Within r2SCAN, the strontium gadolinium oxide SrGd2O4 (space group Pnma) is found to have a distance to the next valence band of its spin of 0.00 eV.